Calculated properties

Task: estimate the r2SCAN + spin-orbit coupling result for Sr2Sb2O2Se3 in C2/m (remark: The undoped crystal's own electrons and holes change the coefficient by 10 μV/K or more up to 10¹⁸ per cm³ at 900 K, and the second set's often at heavier doping and lower temperature too. Those values hang on the gap, and on giving electrons and holes the same relaxation time. r2SCAN usually makes a gap too narrow. HSE06 gives these bands a gap of 1.12 eV).
Answer: σ/τ at zero doping and T = 600 K 0.0012 ×10¹⁸ per Ω m s and σ/τ at zero doping and T = 900 K 0.042 ×10¹⁸ per Ω m s

Q: What does r2SCAN + spin-orbit coupling give for YSe2 in P21/c (remark: The undoped crystal's own electrons and holes change the coefficient by 10 μV/K or more up to 10¹⁹ per cm³ at 600 K and up to 10¹⁹ at 900 K, and the second set's often at heavier doping and lower temperature too. Those values hang on the gap, and on giving electrons and holes the same relaxation time. r2SCAN usually makes a gap too narrow. HSE06 gives these bands a gap of 0.54 eV)?
A: The intrinsic σ/τ along the most conductive axis at 300 K is 0.044 ×10¹⁸ per Ω m s, the intrinsic σ/τ along the most conductive axis at 600 K is 1.4 ×10¹⁸ per Ω m s, the intrinsic σ/τ along the most conductive axis at 900 K is 5.4 ×10¹⁸ per Ω m s, the second-largest eigenvalue of the σ/τ tensor at zero doping and 300 K is 0.023 ×10¹⁸ per Ω m s, the second-largest eigenvalue of the σ/τ tensor at zero doping and 600 K is 0.79 ×10¹⁸ per Ω m s and the second-largest eigenvalue of the σ/τ tensor at zero doping and 900 K is 3.1 ×10¹⁸ per Ω m s.

Q: What does HSE06 + spin-orbit coupling give for YPd2Bi in Fm-3m?
A: The σ/τ at zero doping and T = 300 K is 120 ×10¹⁸ per Ω m s, the σ/τ at zero doping and T = 600 K is 130 ×10¹⁸ per Ω m s and the σ/τ at zero doping and T = 900 K is 150 ×10¹⁸ per Ω m s.

Q: What does HSE06 + spin-orbit coupling give for 3R-zirconium dichloride?
A: The σa/τ (undoped, 900 K) is 0.0060 ×10¹⁸ per Ω m s and the intrinsic σ/τ along c at 900 K is 0.0018 ×10¹⁸ per Ω m s.